We ran r²SCAN+D4 on the (110) surface of stishovite (SiO2) (P42/mnm) (8.9 Å film) and found that its E_vac − E_VBM is 8.1 eV. Experimentally, SiO2 (amorphous) has an ionisation energy of 9.4 eV.
We ran MS2 on H(i)^0 in monoclinic SnGe4Se2Te3 (#8) (30-atom supercell, referenced to the pure elements) (remark: doubtful: it includes the strain energy of another functional's geometry) and found that its formation enthalpy is 1.3 eV.
We ran DFT-PBEsol on trigonal PtSb2 (#164) and found that its cell parameter a is 3.935 angstrom, its c is 5.209 angstrom, its density is 10.43 g/cm3, its average nearest-neighbor distance is 2.677 angstrom and its minimum interatomic distance is 2.677 angstrom. Experiment gives PtSb2 (geversite, pyrite type, Pa-3) a density of 10.91 g/cm³.
When Mg(Ga) in trigonal In2GaSb3 (#156) (1 out of 4) is calculated with DFT-PBEsol, the density of states within about 0.4 eV of the Fermi energy is 0.169 states/eV per atom.